First-principles data

Task: estimate the DFT-r2SCAN result for magnesium protactinium fluoride (MgPaF6) (space group I4/m, #87).
Answer: E_form -3.99 eV atom⁻¹

Task: estimate the DFT-r2SCAN result for CaNi2Cu intermetallic (space group R3m, #160).
Answer: E_form -0.06 eV atom⁻¹

Q: What does r²SCAN+U give for uranium neptunium oxide (UNpO5) (space group C2/c, #15)?
A: The E_form is -3.33 eV atom⁻¹.

Task: estimate the r²SCAN+rVV10 result for Li6VAt8 (space group Fm-3m, #225).
Answer: E_form -1.03 eV atom⁻¹

Q: What does DFT-r2SCAN give for HfFeGa intermetallic (space group Amm2, #38)?
A: The E_form is -0.38 eV atom⁻¹.

Task: estimate the DFT-r2SCAN result for Fe6IrGa (space group R-3m).
Answer: E_form -0.12 eV atom⁻¹

Task: estimate the DFT-r2SCAN result for SrMn2Pt3 intermetallic (space group P6/mmm, #191).
Answer: E_form -0.73 eV atom⁻¹

Task: estimate the r²SCAN+rVV10 result for thallium cadmium plutonium selenide (Tl2CdPuSe4) (space group P2/m, #10).
Answer: E_form -0.95 eV atom⁻¹

Task: estimate the DFT-r2SCAN result for Ni7GeSi2 (space group I4/mmm, #139).
Answer: E_form -0.34 eV atom⁻¹

Task: estimate the DFT-r2SCAN result for nickel palladium telluride (NiPd5Te) (space group P4/mmm, #123).
Answer: E_form -0.13 eV atom⁻¹

Task: estimate the DFT-r2SCAN result for Zr3NbAl8 intermetallic (space group R3m, #160).
Answer: E_form -0.54 eV atom⁻¹

Q: What does DFT-r2SCAN give for Pd4In3Sn intermetallic (space group Im-3m, #229)?
A: The E_form is -0.51 eV atom⁻¹.

Task: estimate the DFT-r2SCAN result for scandium arsenide (Sc2As) (space group P-62m, #189).
Answer: E_form -1.08 eV atom⁻¹

Task: estimate the DFT-r2SCAN result for Dy2ReC2 (space group Pnma).
Answer: E_form -0.58 eV atom⁻¹

Q: What does DFT-r2SCAN give for ScAgAl intermetallic (space group P-6m2, #187)?
A: The E_form is -0.39 eV atom⁻¹.

Task: estimate the r²SCAN+rVV10 result for lanthanum iodide (LaI4) (space group P-1, #2).
Answer: E_form -1.39 eV atom⁻¹

Task: estimate the DFT-r2SCAN result for Pt9Sn2Sb (space group P4/mmm).
Answer: E_form -0.30 eV atom⁻¹

Q: What does DFT-r2SCAN give for Nb2RhAu intermetallic (space group P4/mmm, #123)?
A: The E_form is -0.32 eV atom⁻¹.

Task: estimate the r²SCAN+U result for BiCuO(AsO4) (space group P-1, #2).
Answer: E_form -1.33 eV atom⁻¹

Q: What does r²SCAN+U give for chromium protactinium neptunium oxide (Cr2PaNpO8) (space group C2, #5)?
A: The E_form is -3.08 eV atom⁻¹.

Task: estimate the DFT-r2SCAN result for Ta5Co intermetallic (space group C2/m, #12).
Answer: E_form -0.04 eV atom⁻¹

Q: What does DFT-r2SCAN give for NbMnAl2 intermetallic (space group P4/mmm, #123)?
A: The E_form is -0.35 eV atom⁻¹.

Q: What does DFT-r2SCAN give for SrYGaS4 (space group P21/m)?
A: The E_form is -1.84 eV atom⁻¹.

Task: estimate the DFT-r2SCAN result for Sc5Zn24 intermetallic (space group I-43m, #217).
Answer: E_form -0.25 eV atom⁻¹

Q: What does DFT-r2SCAN give for Rh4CuAl3 (space group Pmmm)?
A: The E_form is -0.90 eV atom⁻¹.

Task: estimate the DFT-r2SCAN result for SrSnO3 (strontium stannate) (space group P2_1/m, #11).
Answer: E_form -2.33 eV atom⁻¹

Task: estimate the DFT-r2SCAN result for TiNiRhCu (space group Pmmm).
Answer: E_form -0.49 eV atom⁻¹

Q: What does DFT-r2SCAN give for Ca2PdSi (space group Amm2)?
A: The E_form is -0.66 eV atom⁻¹.

Task: estimate the DFT-r2SCAN result for strontium rhodium phosphide (Sr8Rh2P) (space group C2/m, #12).
Answer: E_form -0.34 eV atom⁻¹

Q: What does DFT-r2SCAN give for CsAlF4 (cesium tetrafluoroaluminate) (space group I4/mcm, #140)?
A: The E_form is -3.65 eV atom⁻¹.

Q: What does r²SCAN+rVV10 give for GeTaTe4 (space group Cmc2_1, #36)?
A: The E_form is -0.21 eV atom⁻¹.

Task: estimate the DFT-r2SCAN result for hafnium niobium carbide (Hf2NbC2) (space group C2/c, #15).
Answer: E_form -0.80 eV atom⁻¹